Calculated properties

Formula & Case & Theory & Remark & Result \\
\hline
monoclinic-phase (001) HfO2 on top of a-SiO2 & O atom (bonded to 1 H at 0.97 Å and 2 Si at 1.74 to 1.75 Å; bonded to the added H; 6.3 Å into the amorphous SiO2 from the interface) at interstitial H (charge +1; 6.7 Å into the amorphous SiO2 from the interface) in a stack & r2SCAN ΔSCF on HSE06 geometries & atoms' shifts narrowly missed their lab check; one small model of the interface & ΔBE (O 1s, same atom, with defect minus without) 4.23 eV \\
amorphous InGaZnO4 of low density (5.53 g/cm³) & O atom (neighbours Ga at 1.81 Å (which has 4 O), Ga at 1.83 Å (4 O); 2.63 Å from the defect) at an O vacancy holding one H (charge +1; as H on metal; the missing O was bonded to 1 In, 2 Ga and 1 Zn; nearest metals Ga at 1.7 Å, In at 2.5 Å, Ga at 2.6 Å, Zn at 2.7 Å and Ga at 3.4 Å) & HSE06 ΔSCF on r2SCAN geometries & not checked against measurements; a learned potential made the glass; without the cell's charged background, about 0.2 eV higher per unit of positive charge & O 1s core-level binding energy shift relative to the O average in the defect-free film -0.54 eV \\
Ga2O3 in the amorphous phase & O atom (neighbours Ga at 1.83 Å (which has 4 O), Ga at 1.91 Å (5 O), Ga at 1.94 Å (5 O)), defect-free, quenched sample 3 & HSE06 ΔSCF on r2SCAN geometries & not checked against measurements; a learned potential made the glass & O 1s core-level binding energy shift relative to the O average in the defect-free film -0.26 eV \\
amorphous indium zinc oxide with an atomic In:Zn ratio of 2:1 & O atom (neighbours Zn at 1.97 Å (which has 4 O), In at 2.16 Å (7 O), In at 2.18 Å (5 O), In at 2.21 Å (5 O); 2.51 Å from the defect) at interstitial H (charge -1; as H on metal; nearest metals In at 1.9 Å, In at 1.9 Å, In at 3.0 Å, In at 3.1 Å and In at 3.4 Å) & LAK ΔSCF on r2SCAN geometries & not checked against measurements; a learned potential made the glass; the structure isn't a minimum in HSE06; usually not the lowest form at this charge; without the cell's charged background, about 0.2 eV higher per unit of positive charge & O 1s core-level binding energy shift relative to the O average in the defect-free film -0.60 eV \\
β-Si3N4(0001) with 6.0 F and 6.0 NH per nm² & O atom (in C4H12HfO4; bonded to C and Hf; accepting an H bond from N) of reacted Hf(OMe)4 (turned into C4H12FHfO4 (with F from the slab, on Si)), coverage 0.67 per nm² & HSE06 ΔSCF on r2SCAN+rVV10 geometries & not checked against measurements; other products may be lower & binding-energy shift ΔEb of the O 1s photoemission peak, with O attached to C and Hf in gaseous hafnium(IV) methoxide as the reference -0.36 eV \\
uncovered (110) face of molybdenum & O atom (bonded to C, and to 2 Mo of the surface) of intact adsorbed hexafluoroacetylacetone (enol), coverage 0.89 per nm² & r2SCAN ΔSCF on r2SCAN+rVV10 geometries & not checked against measurements & core-level O 1s binding-energy shift (relative to O bonded to C in gaseous Hhfac, after adding the adsorbate-free surface's work function) -2.88 eV; initial-state part of the O 1s shift (relative to O bonded to C in gaseous Hhfac, after adding the adsorbate-free surface's work function) 0.23 eV; final-state (screening) part of the O 1s shift (relative to O bonded to C in gaseous Hhfac, after adding the adsorbate-free surface's work function) -3.11 eV \\
clean (010)-oriented NiSi surface (Pnma convention, b shorter than a and c) & O atom (in CO; bonded to C) of reacted Mo(CO)6 (split into C5MoO5 (on Ni and Si) and CO (on Ni)), coverage 0.89 per nm² & RPBE ΔSCF on r2SCAN+rVV10 geometries & not checked against measurements; the thin slab distorts; the surface is metastable, as it has a lower form; other products may be lower & O 1s XPS chemical shift (work function of the adsorbate-free surface added) from O bound to C in gas-phase molybdenum hexacarbonyl -2.31 eV \\
In2O3 in the amorphous phase & O atom (neighbours In at 2.12 Å (which has 4 O), In at 2.14 Å (5 O), In at 2.17 Å (6 O)), defect-free, quenched sample 3 & HSE06 ΔSCF on r2SCAN geometries & not checked against measurements; a learned potential made the glass & O 1s core-level binding energy shift relative to the O average in the defect-free film -0.29 eV \\
model 3 of the SiO2/Si(001) interface & O atom (bonded to 2 Si at 1.61 Å with an angle of 144°; 5.7 Å into the amorphous SiO2 from the interface) in a stack & HSE06 ΔSCF & atoms' shifts narrowly missed their lab check; one small model of the interface & O 1s CLS vs. mean BE inside a-SiO2 -0.01 eV \\
non-crystalline SiO2 layer over a non-crystalline InGaZnO4 underlayer & O atom (bonded to 1 H at 1.01 Å, 1 Ga at 1.90 Å and 1 In at 2.17 Å; bonded to the added H; 6.8 Å into the amorphous InGaZnO4 from the interface) at an O vacancy with added H (charge +3; 6.3 Å into the amorphous InGaZnO4 from the interface) in a stack & r2SCAN ΔSCF on HSE06 geometries & atoms' shifts narrowly missed their lab check; one small model of the interface; includes a wider rearrangement of the stack; atoms move off their sites; the passivant doesn't stay bonded at the defect & ΔBE(O 1s) vs. the interior mean of defect-free amorphous InGaZnO4 1.98 eV \\
OH-terminated amorphous SiO2 (4.1 OH nm⁻²) & O atom (in C2H8NOSi; bonded to H and Si; accepting an H bond from O, donating an H bond to O) of the adsorbed product of the step O-SiH(NMe2)2* + H2O → O-SiH(NMe2)(OH)* + HNMe2 (earlier: SiH(NMe2)3 binds at O-H and loses NMe2 as HNMe2), coverage 0.69 per nm² & r2SCAN ΔSCF on r2SCAN+rVV10 geometries & not checked against measurements; one small patch, and a learned potential made the glass; the surface is metastable, as it has a lower form; the product may have lower forms & shift in O 1s core ionisation energy relative to oxygen attached to 2 H in H2O gas -1.84 eV; O 1s initial-state shift vs. O bound to 2 H in H2O(g) 0.42 eV; final-state term of ΔBE(O 1s) vs. gas-phase H2O (reference O bonded to 2 H) -2.26 eV \\
amorphous multicomponent oxide with In, Ga and Zn cations in a mole ratio of 3:2:1 & O atom (neighbours In at 2.13 Å (which has 5 O), Zn at 2.15 Å (4 O), In at 2.17 Å (5 O), In at 2.18 Å (5 O); 2.94 Å from the defect) at an O vacancy holding one H (charge -1; as H on metal; the missing O was bonded to 3 In and 1 Ga; nearest metals Ga at 2.0 Å, In at 2.3 Å, In at 2.3 Å, In at 2.8 Å and Zn at 3.5 Å) & r2SCAN ΔSCF & not checked against measurements; a learned potential made the glass; it may ionize in a larger cell; metals trap two of the electrons, and in HSE06 such forms are almost never as stable as charge +1; includes a lasting rearrangement of the glass; without the cell's charged background, about 0.2 eV higher per unit of positive charge & O 1s core-level binding energy shift relative to the O average in the defect-free film 0.15 eV \\